Formula & Symmetry & Case & Functional & Remark & Result \\
\hline
interstitial Pt in amorphous Ta$_{50}$C$_{25}$N$_{25}$ & - & optimized from starting points in the largest free-volume pockets, avg. over sites & PBEsol on r2SCAN geometries & not checked against measurements; a learned potential made the glass; the glass settled further at some sites; an estimate, as the glass settled further at some sites & solution energy (against bulk Pt) 0.10 eV \\
(2×1)-reconstructed Si(100) surface with each dimer atom capped by one F & - & Cl atom (bonded to Al; Cl-Al 2.07 Å) of intact adsorbed AlCl3, 0.85 nm⁻² coverage & HSE06 ΔSCF on r2SCAN+rVV10 geometries & its lab check passed, but had no case like this; at best metastable, as a reacted form is lower & core-level Cl 2p3/2 binding energy (from the vacuum level of the adsorbate-free surface, calibrated to one measured line) 205.16 eV \\
Si(110) surface with Cl termination & - & neutral Bi atom on Si's site, 1.25 nm² surface cell & r2SCAN+rVV10 & includes the strain of a crowded layer & mean length of the Bi atom's bonds to the host (in the top atomic layer) 2.70 Å; mean length of the Bi atom's bonds to the host (in the second atomic layer) 2.68 Å; mean length of the Bi atom's bonds to the host (in the third atomic layer) 2.66 Å; mean length of the Bi atom's bonds to the host (in the fourth atomic layer) 2.65 Å; mean length of the Bi atom's bonds to the host (in the sixth atomic layer) 2.64 Å; mean length of the Bi atom's bonds to the host (in the top atomic layer, without that site's Cl) 2.65 Å \\
Os$_2$Al$_3$ intermetallic & I4/mmm & substrate-free layer, 0.71 nm thick, parallel to the (001) plane, atomic layers: 5, termination: Al on Os (both faces), unrelaxed first interlayer spacing: 1.26 Å, temperature: 300 K, current direction: [010] & PBEsol + non-self-consistent spin-orbit coupling on rescaled r2SCAN geometries & not checked against measurements & ballistic conductance per width (Fermi level shifted by -0.2 eV) 7.51 G₀/nm; ballistic conductance per width (Fermi level shifted by -0.1 eV) 5.99 G₀/nm; ballistic conductance per width (Fermi level shifted by +0.1 eV) 4.14 G₀/nm; ballistic conductance per width (Fermi level shifted by +0.2 eV) 3.89 G₀/nm \\
single Co adatom on Ta(110) with 0.25 ML Zr substituted into the top layer & - & - & RPBE & the same calculation in r2SCAN+rVV10 missed its lab check on metal adatoms; functionals disagree on its spin; the added element's arrangement is assumed & adsorption energy from the free atom (negative if bound) -4.507 eV \\
Ga/Lu co-substituted wurtzite AlN with cation-site fractions of 12.5% Ga and 12.5% Lu & - & σ = 0, Al$_{36}$Ga$_6$Lu$_6$N$_{48}$ SQS (one configuration), homogeneous P reversal, wurtzite → h-BN-like → inverted wurtzite & r²SCAN & not checked against measurements & switching barrier 239.9 meV per formula unit; energy of the reversed state relative to the start, with the dopants left in place -1.3 meV per formula unit; spontaneous polarization (half the charge switched along c) 126.3 μC/cm² \\
a-InGaO (In:Ga = 3:1) & - & O atom (bonded to 4 In; 2.86 Å from the defect) at interstitial H (charge +1; as a hydroxyl; nearest metals In at 2.5 Å, In at 2.7 Å, In at 2.9 Å, In at 3.2 Å and In at 3.3 Å) & LAK on r2SCAN geometries & such values missed their lab check; a learned potential made the glass & quadrupole coupling C_Q of ¹⁷O -1.65 MHz \\
amorphous In-Ga-Zn oxide (In:Ga:Zn = 1:4:1) & - & O atom (bonded to 2 Ga and 2 Zn; 2.56 Å from the defect) at interstitial H (charge -1; as a hydroxyl; nearest metals Ga at 2.3 Å, Ga at 2.4 Å, Ga at 2.6 Å, Ga at 2.7 Å and Ga at 2.8 Å) & HSE06 on r2SCAN geometries & such values missed their lab check; a learned potential made the glass; metals trap two of the electrons, and in HSE06 such forms are almost never as stable as charge +1; includes a lasting rearrangement of the glass & quadrupole coupling C_Q of ¹⁷O -5.22 MHz \\
gas-phase dissociative electron attachment e⁻ + Sc(OH)(OiPr)2 → Sc(OiPr)2 + OH⁻ & - & - & ωB97M-V//ωB97X-D3(BJ) & not checked against measurements & thermochemical threshold energy at 0 K 3.69 eV \\
baddeleyite (ZrO$_2$) & - & vacancy–niobium defect pair ($\mathrm{V_{O}}$–$\mathrm{Nb_{Zr}}$), charge +2, spin 1/2, on the O site with 3 Zr at a mean 2.09 Å, about C1 symmetry, nucleus: O with 1 Nb at 2.00 Å and 3 Zr at 2.19 to 2.32 Å, 2.0 Å from the atom with the most spin & DD-PBE0 on HSE06 geometries & - & isotropic ¹⁷O hyperfine coupling a -5.18 MHz; axial ¹⁷O hyperfine coupling b (A∥ = a + 2b) -4.71 MHz; quadrupole coupling eQVzz/h of ¹⁷O 1.42 MHz; net spin on the atom (in its Voronoi cell) 0.029 electrons \\
reaction Rh(CH2CHCHCH2)(Cp)* → Rh(CH2CHCCH2)(Cp)* + H* on Rh(111) precovered with 7.6 CO per nm² & - & surface cell area 1.57 nm² & optB88-vdW//rev-vdW-DF2 & the same calculation in rev-vdW-DF2 missed its lab check on clean surfaces' barriers & energy of the transition state relative to the gas-phase reactant -1.11 eV; energy of the transition state less that on the clean surface, both relative to the gas 0.93 eV \\
non-crystalline In–Ga–Zn oxide with [In]:[Ga]:[Zn] = 1:1:4 & - & O atom (bonded to 1 In, 2 Ga and 1 Zn; 3.77 Å from the defect) at an O vacancy (charge +2; the missing O was bonded to 4 Zn; nearest metals Zn at 1.9 Å, Zn at 2.0 Å, Zn at 2.2 Å, Zn at 2.5 Å and Zn at 3.4 Å) & r²SCAN & such values missed their lab check; a learned potential made the glass; includes a lasting rearrangement of the glass & quadrupole coupling C_Q of ¹⁷O 4.07 MHz; field-gradient asymmetry η 0.55 \\